Simulation summary

The reaction O-H* + HfCl4 → O-HfCl3* + HCl at a full inhibitor layer of phenylphosphonic acid (bound by PhPO3H2 + OH* → PC6H5O3* + H* + H2O; 3.3 per nm²) on amorphous HfO$_{2}$ surface with an OH density of 6.7 nm⁻² (in-plane cell area 1.19 nm²) was studied in rev-vdW-DF2//r²SCAN+rVV10 (remark: not checked against measurements; an unconfirmed saddle; one patch of a glass that a learned potential made), where its transition-state energy (relative to the separated reactants) equals 0.22 eV, its activation barrier (from the adsorbed state) equals 1.06 eV and its shift of the transition-state energy by the inhibitor (inhibited less uninhibited surface, each at its best site) equals 1.54 eV.

Within r²SCAN+rVV10, the reaction SiH3(NiPr2) → SiH3* + NiPr2* (SiH3(NiPr2) = (diisopropylamino)silane) at a full inhibitor layer of aniline (bound by aniline → C6H6N* + ½ H2; 2.7 per nm²) on W (110), bare (in-plane cell area 1.48 nm²) (remark: not checked against measurements; from a constrained structure, not a true saddle; the inhibitors move aside, over an unknown barrier) is found to have a transition-state energy (relative to the separated reactants) of 1.55 eV, an activation barrier (from the adsorbed state) of 3.36 eV and a shift of the transition-state energy by the inhibitor (inhibited less uninhibited surface, each at its best site) of 4.69 eV.

Within r²SCAN+rVV10, the reaction Rh(acac)3 → C15H20O6Rh* + H* (by C-H scission; Rh(acac)3 = tris(acetylacetonato)rhodium) at a full inhibitor layer of aniline (bound by aniline → C6H6N* + ½ H2; 1.9 per nm²), less one molecule per cell, on Ru (0001), bare (in-plane cell area 1.57 nm²) (remark: not checked against measurements) is found to have a transition-state energy (relative to the separated reactants) of -1.62 eV, an activation barrier (from the adsorbed state) of 0.26 eV, a shift of the transition-state energy by the inhibitor (inhibited less uninhibited surface, each at its best site) of 1.82 eV and a reaction energy (from the separated reactants to the adsorbed products) of -2.20 eV.

The reaction [C6H6N]* + Mo(cht)(CO)3 → [C6H6N]Mo(cht)(CO)2* + CO (Mo(cht)(CO)3 = tricarbonyl(cycloheptatriene)molybdenum) at a full inhibitor layer of aniline (bound by aniline → C6H6N* + ½ H2; 4.5 per nm²) on clean (100)-oriented TiN surface (in-plane cell area 1.78 nm²) was studied in r²SCAN+rVV10 (remark: not checked against measurements; from a constrained structure, not a true saddle), where its transition-state energy (relative to the separated reactants) equals 4.56 eV and its activation barrier (from the adsorbed state) equals 5.08 eV.

The reaction CoCp(CO)2 → Co(C5H5)(CO)* + CO (CoCp(CO)2 = dicarbonyl(cyclopentadienyl)cobalt) at a full inhibitor layer of bis(dimethylamino)dimethylsilane (bound by SiMe2(NMe2)2 + H* → SiC4H12N* + C2H7N; 2.1 per nm²), less one molecule per cell, on amorphous SiO$_{2}$ surface with an OH density of 4.1 nm⁻² (in-plane cell area 1.45 nm²) was studied in rev-vdW-DF2//r²SCAN+rVV10 (remark: not checked against measurements; one patch of a glass that a learned potential made; the reference layer relaxed to a lower form; the slab has a lower form), where its transition-state energy (relative to the separated reactants) equals 1.63 eV, its activation barrier (from the adsorbed state) equals 2.23 eV, its shift of the transition-state energy by the inhibitor (inhibited less uninhibited surface, each at its best site) equals 0.22 eV, its reaction energy (from the separated reactants to the adsorbed products) equals 1.59 eV and its reaction energy (from the separated reactants to the separated products) equals 1.79 eV.